aqueous-phase reaction between CH₃C(O)OOH and SiH(SiH₃)₂(SiH₂OH) forming CH₃COOH and SiH(SiH₃)₂(OSiH₂OH), undissociated molecules at 1 mol/L in pure water, no explicit solvent
functional: DLPNO-CCSD(T)/CBS//B3LYP-D4 plus ωB97M-V/SMD solvation
remark: checked against only a few measurements
Gibbs energy of reaction at 25 °C: -520.0 kJ/mol

reaction between H₂O and Al(OH)₂(OAlF(OH)(H₂O))(H₂O) in water yielding AlF(OH)₂(H₂O) and Al(OH)₃(H₂O), undissociated molecules at 1 mol/L in pure water, no explicit solvent
functional: ωB97M-V/C-PCM//B3LYP-D4
remark: checked against only a few measurements
Gibbs energy of reaction at 25 °C: 47.3 kJ/mol

aqueous-phase reaction between Si(OH)(CH₃)(SiH₃)₂ and H₂O₂ forming Si(OH)(CH₃)(SiH₃)(OSiH₃) and H₂O, undissociated molecules at 1 mol/L in pure water, no explicit solvent
functional: r2SCAN-D4/SMD//B3LYP-D4
remark: checked against only a few measurements
Gibbs energy of reaction at 25 °C: -522.1 kJ/mol

aqueous-phase reaction between Br₂ and GeH₂(GeH₃)₂ forming HBr and GeHBr(GeH₃)₂, undissociated molecules at 1 mol/L in pure water, no explicit solvent
functional: DLPNO-CCSD(T)/CBS//B3LYP-D4 plus ωB97M-V/SMD solvation
remark: checked against only a few measurements
Gibbs energy of reaction at 25 °C: -187.7 kJ/mol

aqueous-phase reaction between H₃PO₄ and Ge(OH)₃(OGeF₃) forming P(O)(OH)₂(OGeF₃) and Ge(OH)₄, undissociated molecules at 1 mol/L in pure water, no explicit solvent
functional: LC-ωPBE-D3(BJ)/SMD//B3LYP-D4
remark: checked against only a few measurements
Gibbs energy of reaction at 25 °C: 14.9 kJ/mol

the aqueous reaction H3PO4 + Si(OH)3(OSiF(OSi(OH)3)2) → SiF(OSi(OH)3)2(OP(O)(OH)2) + Si(OH)4, undissociated molecules at 1 mol/L in pure water, no explicit solvent
functional: r2SCAN-D4/SMD//B3LYP-D4
remark: checked against only a few measurements
Gibbs energy of reaction at 25 °C: 2.3 kJ/mol

aqueous-phase reaction between HF and Si(OH)₂(NHSiH₃)(CH₂SiH₃) forming SiH₃(NH₂) and SiF(OH)₂(CH₂SiH₃), undissociated molecules at 1 mol/L in pure water, no explicit solvent
functional: DLPNO-CCSD(T)/CBS//B3LYP-D4 plus ωB97M-V/SMD solvation
remark: checked against only a few measurements; the continuum hydrates HF too weakly
Gibbs energy of reaction at 25 °C: -75.4 kJ/mol

aqueous-phase reaction between H₂O₂ and SiH(OH)(GeH₃)₂ forming H₂O and SiH(OH)(GeH₃)(OGeH₃), undissociated molecules at 1 mol/L in pure water, no explicit solvent
functional: DLPNO-CCSD(T)/CBS//B3LYP-D4 plus ωB97M-V/SMD solvation
remark: checked against only a few measurements
Gibbs energy of reaction at 25 °C: -461.8 kJ/mol